Computed values

SbGaS2Se [Cmc21] / rev-vdW-DF2 / electron band mass: 0.54 mₑ
MgCN2 [R-3m, rhombohedral], under uniaxial strain of -1% in the [0001] direction / DFT-HSE06 / electron band mass: 0.87 mₑ
K2CdSnI6 [R3, rhombohedral], (0001) biaxial strain, ε = -1% / DFT-HSE06 / electron band mass: 0.34 mₑ
WO3 [P-42_1m, tetragonal] / DFT-PBEsol (remark: doubtful) / electron band mass: 0.35 mₑ; vs experiment: WO3 (P21/c): electron mass 0.9 m_e (298 K, approximate value)
C20H17ClN2O4 [P1], at 2 GPa / HSE06+D3 (remark: doubtful) / electron band mass: 4.67 mₑ
Cd2BiPS6 [Cmc2_1, orthorhombic] / AK13 / electron band mass: 0.80 mₑ
GaSnO3 [P-31m, trigonal] / DFT-r2SCAN / electron band mass: 0.25 mₑ
C10H8As3O6Ta [C2, monoclinic] / r2SCAN+D3(BJ) / electron band mass: 1.08 mₑ
Mo4SSe3Te4 [Cm, monoclinic] / DFT (LDA) / electron band mass: 0.56 mₑ
HfTi3O8 [Cm, monoclinic], (001) biaxial strain, ε = -2% / DFT-r2SCAN / electron band mass: 0.74 mₑ
C6H3F3 [C2/c] / r2SCAN+D3(BJ)-ATM / electron band mass: 3.05 mₑ
CH4 [I-43m], at 1 GPa / optB88-vdW / electron band mass: 0.64 mₑ